Pd3Sn2P (Cmc21); DFT-r2SCAN; states at the Fermi level: 0.30 per eV per atom
MnAuZn (P-62m); DFT-r2SCAN; states at the Fermi level: 0.40 per eV per atom
Pd4SiP (Pnma); DFT-r2SCAN; states at the Fermi level: 0.35 per eV per atom
CuCrTiS4 (Imma); DFT-r2SCAN; states at the Fermi level: 0.029 per eV per atom
SrPt5Ga2 (Immm); DFT-r2SCAN; states at the Fermi level: 0.31 per eV per atom
Ca2Rh3Si (R-3m); DFT-r2SCAN; states at the Fermi level: 0.43 per eV per atom
LaMgIn6 (P4/mmm); DFT-r2SCAN; states at the Fermi level: 0.59 per eV per atom
Ta6C5 (P3112); DFT-r2SCAN; states at the Fermi level: 0.25 per eV per atom
GdTl (P4/mmm); DFT-r2SCAN; states at the Fermi level: 0.62 per eV per atom
Co5Cr3O16 (Cm); r2SCAN+U; states at the Fermi level: 0.14 per eV per atom
CePtAl2 (Cmcm); DFT-r2SCAN; states at the Fermi level: 0.59 per eV per atom
TiFe4Si2 (P42/mnm); DFT-r2SCAN; states at the Fermi level: 0.60 per eV per atom
RbV3F9 (P6/mmm); r2SCAN+U; states at the Fermi level: 0.28 per eV per atom
TiSn2 (Fddd); DFT-r2SCAN; states at the Fermi level: 0.67 per eV per atom
Sc5Rh4Ir (P4/mmm); DFT-r2SCAN; states at the Fermi level: 0.26 per eV per atom
Heusler Ni2HfSn; DFT-r2SCAN; states at the Fermi level: 0.47 per eV per atom
Pd2Cu3Au (P4/mmm); DFT-r2SCAN; states at the Fermi level: 0.25 per eV per atom
Ti3NbZn (C2/m); DFT-r2SCAN; states at the Fermi level: 0.91 per eV per atom
MnFe (C2/m); DFT-r2SCAN; states at the Fermi level: 0.60 per eV per atom
Mg2Ir (Cmcm); DFT-r2SCAN; states at the Fermi level: 0.27 per eV per atom
CuAu3Zn8 (Fmmm); DFT-r2SCAN; states at the Fermi level: 0.31 per eV per atom
La4PtGa12 (Im-3m); DFT-r2SCAN; states at the Fermi level: 0.25 per eV per atom
Ho6Cu16Al7 (Fm-3m); DFT-r2SCAN; states at the Fermi level: 0.46 per eV per atom
Ce2SBr2 (R-3m); r2SCAN+rVV10; states at the Fermi level: 0.54 per eV per atom
AgGe2SbTe4 (Fmm2); r2SCAN+rVV10; states at the Fermi level: 0.008 per eV per atom
Ba2Zn4Ge3Si (P-4m2); DFT-r2SCAN; states at the Fermi level: 0.27 per eV per atom
Y5In2Ga2 (Cmce); DFT-r2SCAN; states at the Fermi level: 0.71 per eV per atom
YSc2Zr (Amm2); DFT-r2SCAN; states at the Fermi level: 1.36 per eV per atom
Cr2FeIr8 (C2/m); DFT-r2SCAN; states at the Fermi level: 0.76 per eV per atom
Rh3ZnGa2 (P4/mmm); DFT-r2SCAN; states at the Fermi level: 0.22 per eV per atom
CsAuTl (P21/c); DFT-r2SCAN; states at the Fermi level: 0.49 per eV per atom
SrRh2Ga3 (Cmcm); DFT-r2SCAN; states at the Fermi level: 0.36 per eV per atom